Calculated properties

crystal; case; functional; remark; work function of the uncoated surface [eV]
pristine (111) facet of Al; ordered monolayer of the sulfonic acid C18H38O3S (R-SO3H → RSO3* + ½ H2, R = octadecyl), molecules packed at 4.15 per nm², 2 to a cell; r2SCAN+rVV10 on rev-vdW-DF2 geometries; not checked against measurements; 4.15